Simulation summary

BaMgZn2F8 [P-1] was studied in r2SCAN shifted to the HSE06 gap, where its refractive index at 589 nm (at 35° from b) equals 1.45, its refractive index at 589 nm (at 37° from a) equals 1.47 and its refractive index at 589 nm (at 25° from c) equals 1.48.
Cs<sub>2</sub>TlCa<sub>2</sub>F<sub>7</sub> [I4/mmm] was studied in r2SCAN, where its computed least direct gap with spin-orbit coupling equals 5.22 eV.
CaZn<sub>9</sub>Al<sub>2</sub> [I4<sub>1</sub>/amd] was studied in r2SCAN, where its quadrupole coupling size (Al) equals 5.15 MHz and its highest NQR line (Al) equals 1.44 MHz.
C<sub>9</sub>H<sub>7</sub>NO<sub>4</sub>Zn [C2/c] was studied in r2SCAN+rVV10, where its elastic constant (C11) equals 97.1 GPa, its elastic constant (C12) equals 46.5 GPa, its elastic constant (C13) equals 6.1 GPa, its elastic constant (C22) equals 131 GPa, its elastic constant (C23) equals 12.6 GPa and its elastic constant (C33) equals 40.9 GPa.
CaCu<sub>4</sub>Si<sub>3</sub> [P4/mmm] was studied in r2SCAN, where its absorption of a small sphere in water (400 to 700 nm) equals 29 μm²/μm³ and its absorption of a small sphere in water (700 to 1350 nm) equals 4.3 μm²/μm³.
Within r2SCAN+U, O'3-NaNiO<sub>2</sub> is found to have an elastic constant (C11) of 215 GPa, an elastic constant (C12) of 74.7 GPa, an elastic constant (C13) of 59.9 GPa, an elastic constant (C22) of 326 GPa, an elastic constant (C23) of 69.9 GPa and an elastic constant (C33) of 215 GPa.
C10H6N4O5Zn [P-1] was studied in r2SCAN+rVV10, where its energy above hull equals 207 meV/atom, its cohesive energy equals 5.27 eV/atom and its density equals 2.28 g/cm³.
ZrCoPtZn [F-43m] was studied in r2SCAN, where its mean Bader basin volume (Zr) equals 12.5 Å³, its mean Bader basin volume (Co) equals 14.2 Å³, its mean Bader basin volume (Pt) equals 22.4 Å³ and its mean Bader basin volume (Zn) equals 12.5 Å³.
YAl<sub>2</sub>B<sub>28</sub> [P1] was studied in r2SCAN, where its distance to the next valence band equals 1.03 eV.
Ta2Ru3Ga [P4/mmm] was studied in r2SCAN, where its nearest neighbours (Ru–Ga) equals 2.67 Å and its nearest neighbours (Ta–Ru) equals 2.68 Å.
Within r2SCAN+U, In2NpBr4Cl2 [C2/m] is found to have a sizes of spin moments (with spin-orbit coupling, Np) of 2.75 μB and a net spin moment (with spin-orbit coupling) of 2.88 μB per formula unit.
La2RuZn [P21/m] was studied in r2SCAN (remark: elastically unstable), where its elastic constant (C11) equals 63.8 GPa, its elastic constant (C12) equals 42.8 GPa, its elastic constant (C13) equals 37.4 GPa, its elastic constant (C22) equals 80.1 GPa, its elastic constant (C23) equals 54.5 GPa and its elastic constant (C33) equals 78.5 GPa.
Within r2SCAN, VW<sub>7</sub> [P4/mmm] is found to have a plasma frequency of 6.45 eV, a rms Fermi velocity of 8.33 ×10⁵ m/s, a resistivity times mean free path of 10.8 ×10⁻¹⁶ Ω m², a lowest plasma frequency of 6.42 eV, a highest plasma frequency of 6.47 eV and a resistivity times mean free path along best axis of 10.8 ×10⁻¹⁶ Ω m².
Within HSE06, C<sub>19</sub>H<sub>20</sub>O<sub>4</sub> [P1] is found to have a computed band gap of 4.98 eV.
Cu<sub>5</sub>AgAu<sub>6</sub> [Immm] was studied in r2SCAN, where its computed band gap with spin-orbit coupling equals 0.00 eV.
Y5AgZn2 [I4/mcm] was studied in r2SCAN, where its colour CIELAB (L*) equals 82, its colour CIELAB (a*) equals 1, its colour CIELAB (b*) equals 12 and its colour CIELAB (C*) equals 12.